Simulation summary

## a shorted capacitor of polar (Pca21) Hf0.5Zr0.5O2 (001) between Mo(110) electrodes, 8 cation planes thick, ordered alloy, bcc Mo strained to fit the film, abrupt single-domain model, polarization counted from cubic fluorite, with Ti in place of all the outermost cations at its top interface, at the bottom electrode
PBEsol on r2SCAN+rVV10 geometries results
remark: the same calculation in r2SCAN+rVV10 missed its lab check; includes any change in the interface's bonding
change in the electron barrier on polarization switching (pointing away from the electrode minus toward it): 0.23 eV

## MFM capacitor at 0 V (ferroelectric: tetragonal P4mm KNbO3 (001), both electrodes: Pd (001)), 17 cation planes thick, ending in KO, fcc Pd strained to fit the film, abrupt single-domain model
r2SCAN+rVV10 results
remark: this method missed its lab check; includes any change in the interface's bonding
change in the electron barrier on polarization switching (pointing away from the electrode minus toward it): 0.79 eV
change in the electron barrier on polarization switching (pointing away from the electrode minus toward it, scaled to a thick film): 1.08 eV
effective screening length: 0.126 Å

## (001)-oriented SrRuO3/P4mm-BaTiO3/SrRuO3 heterostructure with RuO2-terminated electrodes under short-circuit boundary conditions, 17 cation planes thick, ending in BaO, cubic perovskite SrRuO3 strained to fit the film, abrupt single-domain model, with Pb in place of all the outermost cations at its top interface, at the top electrode
PBEsol with a finer k-mesh on r2SCAN+rVV10 geometries results
remark: the same calculation in r2SCAN+rVV10 missed its lab check; sensitive to spin; a band edge may be pinned at the Fermi level; a band edge is near the Fermi level in r2SCAN+rVV10, so carriers may spill into the film; includes any change in the interface's bonding
change in the electron barrier on polarization switching (pointing away from the electrode minus toward it): 0.53 eV

## orthorhombic (Pca2_1) Hf0.5Zr0.5O2(001) ferroelectric capacitor with Ti-terminated TiN(111) electrodes at zero bias, 8 cation planes thick, ordered alloy, at -2% biaxial strain, rock-salt TiN strained to fit the film, abrupt single-domain model, polarization counted from cubic fluorite
PBEsol on r2SCAN+rVV10 geometries results
remark: the same calculation in r2SCAN+rVV10 missed its lab check; includes any change in the interface's bonding
change in the electron barrier on polarization switching (pointing away from the electrode minus toward it): 0.37 eV

## a shorted capacitor of polar (Pca21) HfO2 (001) between Co-ended CoSi2(001) electrodes, 8 cation planes thick, fluorite-type CoSi2 strained to fit the film, abrupt single-domain model, polarization counted from cubic fluorite
LDA on r2SCAN+rVV10 geometries results
remark: the same calculation in r2SCAN+rVV10 missed its lab check; the electrode is strained by up to 5.6%; includes any change in the interface's bonding
change in the electron barrier on polarization switching (pointing away from the electrode minus toward it): -1.10 eV

## zero-bias junction of w-AlN(0001) with Ti-terminated TiN(111) on both sides, 6 cation planes thick, rock-salt TiN strained to fit the film, abrupt single-domain model
spin-polarized r2SCAN+rVV10 on geometries relaxed without spin results
remark: the same calculation in r2SCAN+rVV10 missed its lab check; the film is so thin that its interfaces distort its middle; sensitive to spin; includes any change in the interface's bonding
change in the electron barrier on polarization switching (pointing away from the electrode minus toward it): -0.16 eV

## MFM capacitor at 0 V (ferroelectric: tetragonal P4mm PbZr0.5Ti0.5O3 (001), both electrodes: Pt (001)), 17 cation planes thick, ending in PbO, ordered alloy, fcc Pt strained to fit the film, abrupt single-domain model
LDA on r2SCAN+rVV10 geometries results
remark: the same calculation in r2SCAN+rVV10 missed its lab check; includes any change in the interface's bonding
change in the electron barrier on polarization switching (pointing away from the electrode minus toward it): 0.46 eV

## short-circuited WSi2(110)/wurtzite AlN(0001)/WSi2(110) capacitor, 8 cation planes thick, tetragonal WSi2 strained to fit the film, abrupt single-domain model
RPBE on r2SCAN+rVV10 geometries results
remark: the same calculation in r2SCAN+rVV10 missed its lab check; an electrode reconstructed; includes any change in the interface's bonding
change in the electron barrier on polarization switching (pointing away from the electrode minus toward it): -0.32 eV

## W/o-Hf0.5Zr0.5O2/W stack in short circuit ((001)-oriented Pca2_1 film, (110)-oriented metal), 8 cation planes thick, ordered alloy, bcc W strained to fit the film, abrupt single-domain model, polarization counted from cubic fluorite, with Ti in place of all the outermost cations at its top interface, at the top electrode
r2SCAN+rVV10 results
remark: this method missed its lab check; includes any change in the interface's bonding
change in the electron barrier on polarization switching (pointing away from the electrode minus toward it): -0.17 eV
change in the electron barrier on polarization switching (pointing away from the electrode minus toward it, scaled to a thick film): -0.16 eV
effective screening length: -0.013 Å

## zero-bias junction of w-AlN(0001) with Nb-terminated NbN(111) on both sides, 8 cation planes thick, rock-salt NbN strained to fit the film, abrupt single-domain model
RPBE on r2SCAN+rVV10 geometries results
remark: the same calculation in r2SCAN+rVV10 missed its lab check; an electrode reconstructed; includes any change in the interface's bonding
change in the electron barrier on polarization switching (pointing away from the electrode minus toward it): 0.47 eV

## orthorhombic (Pca2_1) Hf0.5Zr0.5O2(001) ferroelectric capacitor with O-terminated IrO2(100) electrodes at zero bias, 8 cation planes thick, ordered alloy, rutile IrO2 strained to fit the film, abrupt single-domain model, polarization counted from cubic fluorite
PBEsol with a finer k-mesh on r2SCAN+rVV10 geometries results
remark: the same calculation in r2SCAN+rVV10 missed its lab check; includes any change in the interface's bonding
change in the electron barrier on polarization switching (pointing away from the electrode minus toward it): 1.61 eV

## parallel-plate capacitor of wurtzite-type Al0.67Sc0.33N(0001) with both Pt(111) plates grounded, 8 cation planes thick, ordered alloy with zigzag chains of the rarer cation, fcc Pt strained to fit the film, abrupt single-domain model, with 2/3 N added for each outermost cation at its top interface, at the bottom electrode
r2SCAN+rVV10 results
remark: this method missed its lab check; an electrode reconstructed; includes any change in the interface's bonding
change in the electron barrier on polarization switching (pointing away from the electrode minus toward it): -0.32 eV
change in the electron barrier on polarization switching (pointing away from the electrode minus toward it, scaled to a thick film): -0.32 eV
effective screening length: -0.013 Å

## short-circuited Rh(111)/ZrO2(111)/Rh(111) capacitor with the film in the ferroelectric Pca2_1 phase, 6 cation planes thick, fcc Rh strained to fit the film, abrupt single-domain model, polarization counted from cubic fluorite
PBEsol with a finer k-mesh on r2SCAN+rVV10 geometries results
remark: the same calculation in r2SCAN+rVV10 missed its lab check; includes any change in the interface's bonding
change in the electron barrier on polarization switching (pointing away from the electrode minus toward it): -0.10 eV

## (001)-oriented SrVO3/P4mm-KNbO3/SrVO3 heterostructure with SrO-terminated electrodes under short-circuit boundary conditions, 17 cation planes thick, ending in NbO2, cubic perovskite SrVO3 strained to fit the film, abrupt single-domain model
RPBE on r2SCAN+rVV10 geometries results
remark: the same calculation in r2SCAN+rVV10 missed its lab check; sensitive to the k-mesh; carriers spilled into the film in r2SCAN+rVV10, so barriers and fields reflect a pinned band edge, not the interface; includes any change in the interface's bonding
change in the electron barrier on polarization switching (pointing away from the electrode minus toward it): 0.12 eV

## Co/o-Hf0.5Zr0.5O2/Co stack in short circuit ((111)-oriented Pca2_1 film, (0001)-oriented metal), 6 cation planes thick, ordered alloy, hcp Co strained to fit the film, abrupt single-domain model, polarization counted from cubic fluorite
r2SCAN+rVV10 results
remark: this method missed its lab check; includes any change in the interface's bonding
change in the electron barrier on polarization switching (pointing away from the electrode minus toward it): 0.01 eV
change in the electron barrier on polarization switching (pointing away from the electrode minus toward it, scaled to a thick film): 0.01 eV
effective screening length: 0.002 Å

## parallel-plate capacitor of wurtzite-type AlN(0001) with both W(110) plates grounded, 10 cation planes thick, bcc W strained to fit the film, abrupt single-domain model
LDA on r2SCAN+rVV10 geometries results
remark: the same calculation in r2SCAN+rVV10 missed its lab check; includes any change in the interface's bonding
change in the electron barrier on polarization switching (pointing away from the electrode minus toward it): -0.81 eV

## MFM capacitor of tetragonal (P4mm) BaTiO3 (001) with its TiN(001) top and bottom electrodes shorted, 17 cation planes thick, ending in TiO2, rock-salt TiN strained to fit the film, abrupt single-domain model
LDA on r2SCAN+rVV10 geometries results
remark: the same calculation in r2SCAN+rVV10 missed its lab check; the electrode is strained by up to 6.1%; carriers spilled into the film in r2SCAN+rVV10, so barriers and fields reflect a pinned band edge, not the interface; includes any change in the interface's bonding
change in the electron barrier on polarization switching (pointing away from the electrode minus toward it): 0.18 eV

## Pca2_1 ZrO2(111) ferroelectric capacitor with Si-terminated CoSi2(111) electrodes under short-circuit boundary conditions, 6 cation planes thick, fluorite-type CoSi2 strained to fit the film, abrupt single-domain model, polarization counted from cubic fluorite
PBEsol on r2SCAN+rVV10 geometries results
remark: the same calculation in r2SCAN+rVV10 missed its lab check; includes any change in the interface's bonding
change in the electron barrier on polarization switching (pointing away from the electrode minus toward it): -0.10 eV

## a shorted capacitor of wurtzite Al0.67Sc0.33N (0001) between Ti-ended TiN(111) electrodes, 8 cation planes thick, ordered alloy with zigzag chains of the rarer cation, rock-salt TiN strained to fit the film, abrupt single-domain model, with 2/3 N added for each outermost cation at its top interface, at the bottom electrode
RPBE on r2SCAN+rVV10 geometries results
remark: the same calculation in r2SCAN+rVV10 missed its lab check; the electrode is strained by up to 5.6%; an electrode reconstructed; includes any change in the interface's bonding
change in the electron barrier on polarization switching (pointing away from the electrode minus toward it): -0.99 eV

## parallel-plate capacitor of wurtzite-type Al0.67Sc0.33N(0001) with both Al(111) plates grounded, 6 cation planes thick, ordered alloy with zigzag chains of the rarer cation, fcc Al strained to fit the film, abrupt single-domain model
RPBE on r2SCAN+rVV10 geometries results
remark: the same calculation in r2SCAN+rVV10 missed its lab check; the film is so thin that its interfaces distort its middle; an electrode reconstructed; includes any change in the interface's bonding
change in the electron barrier on polarization switching (pointing away from the electrode minus toward it): -0.18 eV

## shorted capacitor of wurtzite Al0.67Sc0.33N (0001) on Ti-ended TiN(111) and under Ru(0001), 8 cation planes thick, ordered alloy with zigzag chains of the rarer cation, rock-salt TiN and hcp Ru strained to fit the film, abrupt single-domain model, at the bottom electrode
TASK on r2SCAN+rVV10 geometries results
remark: the same calculation in r2SCAN+rVV10 missed its lab check; the bottom electrode is strained by up to 5.6%; includes any change in the interface's bonding
change in the electron barrier on polarization switching (pointing away from the electrode minus toward it): -1.16 eV

## orthorhombic (Pca2_1) HfO2(001) ferroelectric capacitor with N-terminated ZrN(111) electrodes at zero bias, 8 cation planes thick, rock-salt ZrN strained to fit the film, abrupt single-domain model, polarization counted from cubic fluorite
PBEsol with a finer k-mesh on r2SCAN+rVV10 geometries results
remark: the same calculation in r2SCAN+rVV10 missed its lab check; the electrode is strained by up to 6.9%; an electrode reconstructed; includes any change in the interface's bonding
change in the electron barrier on polarization switching (pointing away from the electrode minus toward it): -1.14 eV

## wurtzite GaN(0001) sandwiched between short-circuited Ru(0001) electrodes, 8 cation planes thick, hcp Ru strained to fit the film, abrupt single-domain model
PBEsol with a finer k-mesh on r2SCAN+rVV10 geometries results
remark: the same calculation in r2SCAN+rVV10 missed its lab check; includes any change in the interface's bonding
change in the electron barrier on polarization switching (pointing away from the electrode minus toward it): -0.47 eV

## a shorted capacitor of polar (Pca21) Hf0.5Zr0.5O2 (001) between C-ended TaC(111) electrodes, 8 cation planes thick, ordered alloy, rock-salt TaC strained to fit the film, single domain, polarization counted from cubic fluorite
TASK on r2SCAN+rVV10 geometries results
remark: the same calculation in r2SCAN+rVV10 missed its lab check; an electrode reconstructed; an interface reacted; includes any change in the interface's bonding
change in the electron barrier on polarization switching (pointing away from the electrode minus toward it): -0.20 eV